| crystal | space group | method | shear modulus [GPa] | Young's modulus [GPa] |
|---|---|---|---|---|
| hexagonal Cr2CAs | P63/mmc | r2SCAN meta-GGA | 90 | 230 |
| orthorhombic SrCoN | Cmcm | r2SCAN meta-GGA | 39 | 98 |